Simulation summary

hybrid DFT (HSE06) run on RbVO2(IO3)2 [P-1] finished: calculated direct band gap = 4.28 eV, calculated Eg (with SOC) = 4.23 eV, calculated smallest direct gap including spin–orbit coupling (SOC) = 4.27 eV
hybrid DFT (HSE06) run on cubic V2Si2O7 [Fd-3m] finished: calculated direct band gap = 3.64 eV
hybrid DFT (HSE06) run on trigonal KPbYBr6 [P-31c] finished: calculated direct band gap = 5.13 eV, calculated Eg (with SOC) = 4.16 eV, calculated smallest direct gap including spin–orbit coupling (SOC) = 4.18 eV
hybrid DFT (HSE06) run on trigonal Cs2LiCuF6 [P-3m1] finished: calculated direct band gap = 4.44 eV
hybrid DFT (HSE06) run on orthorhombic yttrium orthoaluminate (YAlO3) [Cmcm] finished: calculated direct band gap = 5.74 eV, calculated Eg (with SOC) = 5.74 eV
hybrid DFT (HSE06) run on orthorhombic LuTiF6 [Immm] finished: calculated direct band gap = 3.15 eV
hybrid DFT (HSE06) run on LaZnSbO [P4/nmm] finished: calculated direct band gap = 0.58 eV, calculated Eg (with SOC) = 0.34 eV, calculated smallest direct gap including spin–orbit coupling (SOC) = 0.34 eV
hybrid DFT (HSE06) run on rhombohedral Rb2Mo(IO3)6 [R-3] finished: calculated direct band gap = 1.93 eV
r²SCAN+rVV10 run on orthorhombic GePSe [Pnna] finished: calculated direct band gap = 1.85 eV
hybrid DFT (HSE06) run on C15H10BrFO2S [P-1] finished: calculated direct band gap = 3.51 eV, calculated Eg (with SOC) = 3.45 eV
hybrid DFT (HSE06) run on Mn3OF5 [P1] finished: calculated direct band gap = 1.77 eV
hybrid DFT (HSE06) run on BaZnS2 [Pnma] finished: calculated direct band gap = 2.79 eV, calculated Eg (with SOC) = 2.79 eV
hybrid DFT (HSE06) run on cubic Fr2TlLaI6 [Fm-3m] finished: calculated direct band gap = 3.64 eV, calculated Eg (with SOC) = 3.37 eV, calculated smallest direct gap including spin–orbit coupling (SOC) = 3.37 eV
hybrid DFT (HSE06) run on C2H2Cl2N2PbS2 [P212121] finished: calculated direct band gap = 3.81 eV, calculated Eg (with SOC) = 3.46 eV, calculated smallest direct gap including spin–orbit coupling (SOC) = 3.52 eV
r²SCAN+rVV10 run on Tl4SiSe4 [C2/c] finished: calculated direct band gap = 1.73 eV, calculated Eg (with SOC) = 1.32 eV [observed: Tl4SiSe4 (phase not stated): band gap = 1.7 eV]
r²SCAN+U+rVV10 run on tetragonal BaFeBr4 [I4_122] finished: calculated direct band gap = 2.94 eV
hybrid DFT (HSE06) run on TlCeSiS4 [P-1] finished: calculated direct band gap = 3.38 eV
hybrid DFT (HSE06) run on tetragonal AuAlSe2 [I-42m] finished: calculated direct band gap = 2.83 eV, calculated Eg (with SOC) = 2.56 eV, calculated smallest direct gap including spin–orbit coupling (SOC) = 2.58 eV
hybrid DFT (HSE06) run on triclinic C22H14N4O4 [P-1] finished: calculated direct band gap = 1.98 eV, calculated Eg (with SOC) = 1.98 eV
hybrid DFT (HSE06) run on triclinic Y2W2O7(TeO3)2 [P-1] finished: calculated direct band gap = 4.52 eV, calculated Eg (with SOC) = 4.43 eV, calculated smallest direct gap including spin–orbit coupling (SOC) = 4.50 eV
DFT (r2SCAN) run on monoclinic KGe(CO3)(PO4) [P2_1] finished: calculated direct band gap = 5.06 eV
hybrid DFT (HSE06) run on rhombohedral K3Sc3NpTe8 [R-3m] finished: calculated direct band gap = 1.47 eV
hybrid DFT (HSE06) run on orthorhombic NaCuThSe3 [Cmcm] finished: calculated direct band gap = 2.40 eV, calculated Eg (with SOC) = 2.27 eV, calculated smallest direct gap including spin–orbit coupling (SOC) = 2.38 eV
hybrid DFT (HSE06) run on K2SnO3 [Pnma] finished: calculated direct band gap = 3.93 eV, calculated Eg (with SOC) = 3.93 eV, calculated smallest direct gap including spin–orbit coupling (SOC) = 3.93 eV